Calculated properties

r2SCAN run on Sc2Pt2Sn (space group C2/c) finished: interband ε2 (3 eV) = 14, interband ε2 (5 eV) = 9.2
r2SCAN run on Sc4Ag3Zn (space group P4/mmm) finished: interband ε2 (0.5 eV) = 78, interband ε2 (0.75 eV) = 24, interband ε2 (1 eV) = 14, interband ε2 (1.25 eV) = 12, interband ε2 (1.5 eV) = 11, interband ε2 (2 eV) = 7.8
r2SCAN run on orthorhombic MgCu5Zn2 (space group No. 71) finished: interband ε2 (0.5 eV) = 74, interband ε2 (0.75 eV) = 34, interband ε2 (1 eV) = 18, interband ε2 (1.25 eV) = 15, interband ε2 (1.5 eV) = 13, interband ε2 (2 eV) = 11
r2SCAN run on BaSrZn2Si2 (space group P-3m1) finished: interband ε2 (3 eV) = 10, interband ε2 (5 eV) = 7.2
r2SCAN run on orthorhombic Sr2Pd5In4 (space group No. 69) finished: interband ε2 (3 eV) = 7.2, interband ε2 (5 eV) = 4.6
r2SCAN run on YSc3Ru2 (space group P4/mmm) finished: interband ε2 (3 eV) = 11, interband ε2 (5 eV) = 9.0
r2SCAN run on tetragonal ordered NiGa0.25Al0.75 (space group No. 123) finished: interband ε2 (0.5 eV) = 7.5, interband ε2 (0.75 eV) = 2.4, interband ε2 (1 eV) = 1.8, interband ε2 (1.25 eV) = 3.5, interband ε2 (1.5 eV) = 4.2, interband ε2 (2 eV) = 6.3
r2SCAN run on tetragonal HoFe4Al8 (space group No. 139) finished: interband ε2 (3 eV) = 15, interband ε2 (5 eV) = 12
r2SCAN run on orthorhombic La3Ni4 (space group No. 71) finished: interband ε2 (3 eV) = 15, interband ε2 (5 eV) = 5.8
r2SCAN run on Y3Rh4Ga2 (space group C2/m) finished: interband ε2 (0.5 eV) = 62, interband ε2 (0.75 eV) = 37, interband ε2 (1 eV) = 28, interband ε2 (1.25 eV) = 26, interband ε2 (1.5 eV) = 23, interband ε2 (2 eV) = 17
r2SCAN run on tetragonal Zr3Ir2Zn (space group No. 123) finished: interband ε2 (0.5 eV) = 42, interband ε2 (0.75 eV) = 39, interband ε2 (1 eV) = 42, interband ε2 (1.25 eV) = 33, interband ε2 (1.5 eV) = 31, interband ε2 (2 eV) = 21
r2SCAN run on tetragonal La2Ir (space group No. 136) finished: interband ε2 (0.5 eV) = 25, interband ε2 (0.75 eV) = 32, interband ε2 (1 eV) = 28, interband ε2 (1.25 eV) = 26, interband ε2 (1.5 eV) = 32, interband ε2 (2 eV) = 12
r2SCAN run on hexagonal Ta2BS (space group No. 194) finished: interband ε2 (0.5 eV) = 27, interband ε2 (0.75 eV) = 18, interband ε2 (1 eV) = 36, interband ε2 (1.25 eV) = 42, interband ε2 (1.5 eV) = 22, interband ε2 (2 eV) = 13
r2SCAN run on hexagonal HfCo6P4 (space group No. 187) finished: interband ε2 (3 eV) = 15, interband ε2 (5 eV) = 9.8
r2SCAN run on orthorhombic HfAlSi (space group No. 63) finished: interband ε2 (0.5 eV) = 32, interband ε2 (0.75 eV) = 25, interband ε2 (1 eV) = 18, interband ε2 (1.25 eV) = 18, interband ε2 (1.5 eV) = 18, interband ε2 (2 eV) = 18
r2SCAN+rVV10 run on hexagonal TlCuTe (space group No. 187) finished: interband ε2 (0.5 eV) = 1.3, interband ε2 (0.75 eV) = 0.41, interband ε2 (1 eV) = 0.19, interband ε2 (1.25 eV) = 0.15, interband ε2 (1.5 eV) = 0.38, interband ε2 (2 eV) = 2.9
r2SCAN run on SrIrAl6 (space group P4/mmm) finished: interband ε2 (3 eV) = 13, interband ε2 (5 eV) = 5.8
r2SCAN run on Pt2AuGe4 (space group C2/m) finished: interband ε2 (3 eV) = 16, interband ε2 (5 eV) = 6.9
r2SCAN run on cubic PdCu4Sb (space group No. 216) finished: interband ε2 (0.5 eV) = 118, interband ε2 (0.75 eV) = 39, interband ε2 (1 eV) = 33, interband ε2 (1.25 eV) = 26, interband ε2 (1.5 eV) = 23, interband ε2 (2 eV) = 22
r2SCAN run on Y3Pt7Cu2 (space group R-3m) finished: interband ε2 (3 eV) = 13, interband ε2 (5 eV) = 5.8
r2SCAN run on orthorhombic Zr5Ga2Bi2 (space group No. 64) finished: interband ε2 (0.5 eV) = 42, interband ε2 (0.75 eV) = 29, interband ε2 (1 eV) = 27, interband ε2 (1.25 eV) = 25, interband ε2 (1.5 eV) = 19, interband ε2 (2 eV) = 16
r2SCAN run on orthorhombic CaCu6Al6 (space group No. 71) finished: interband ε2 (0.5 eV) = 86, interband ε2 (0.75 eV) = 48, interband ε2 (1 eV) = 42, interband ε2 (1.25 eV) = 34, interband ε2 (1.5 eV) = 27, interband ε2 (2 eV) = 19
r2SCAN run on tetragonal Ta4ZnB (space group No. 124) finished: interband ε2 (0.5 eV) = 48, interband ε2 (0.75 eV) = 37, interband ε2 (1 eV) = 35, interband ε2 (1.25 eV) = 35, interband ε2 (1.5 eV) = 30, interband ε2 (2 eV) = 24
r2SCAN run on orthorhombic Nb5Ru6Au (space group No. 71) finished: interband ε2 (0.5 eV) = 69, interband ε2 (0.75 eV) = 43, interband ε2 (1 eV) = 39, interband ε2 (1.25 eV) = 37, interband ε2 (1.5 eV) = 37, interband ε2 (2 eV) = 39
r2SCAN run on cubic YbBe13 (space group No. 226) finished: interband ε2 (0.5 eV) = 82, interband ε2 (0.75 eV) = 36, interband ε2 (1 eV) = 22, interband ε2 (1.25 eV) = 30, interband ε2 (1.5 eV) = 26, interband ε2 (2 eV) = 20
r2SCAN run on hexagonal Nb2ZnAl3 (space group No. 194) finished: interband ε2 (3 eV) = 15, interband ε2 (5 eV) = 13
r2SCAN run on cubic YScAgAu (space group No. 216) finished: interband ε2 (3 eV) = 5.0, interband ε2 (5 eV) = 6.4
r2SCAN run on orthorhombic MgPtGa4 (space group No. 63) finished: interband ε2 (0.5 eV) = 94, interband ε2 (0.75 eV) = 74, interband ε2 (1 eV) = 58, interband ε2 (1.25 eV) = 42, interband ε2 (1.5 eV) = 30, interband ε2 (2 eV) = 30
r2SCAN+rVV10 run on tetragonal K4Ag3Br10 (space group No. 139) finished: interband ε2 (0.5 eV) = 23, interband ε2 (0.75 eV) = 14, interband ε2 (1 eV) = 4.7, interband ε2 (1.25 eV) = 2.4, interband ε2 (1.5 eV) = 2.1, interband ε2 (2 eV) = 1.2
r2SCAN run on orthorhombic Y2Co5B4 (space group No. 69) finished: interband ε2 (0.5 eV) = 32, interband ε2 (0.75 eV) = 32, interband ε2 (1 eV) = 45, interband ε2 (1.25 eV) = 33, interband ε2 (1.5 eV) = 30, interband ε2 (2 eV) = 18
r2SCAN run on monoclinic Mg3AgAu (space group No. 12) finished: interband ε2 (0.5 eV) = 102, interband ε2 (0.75 eV) = 41, interband ε2 (1 eV) = 28, interband ε2 (1.25 eV) = 24, interband ε2 (1.5 eV) = 26, interband ε2 (2 eV) = 15
r2SCAN run on monoclinic ordered ScHf1.5Ti0.5N3 (space group No. 12) finished: interband ε2 (3 eV) = 2.0, interband ε2 (5 eV) = 5.4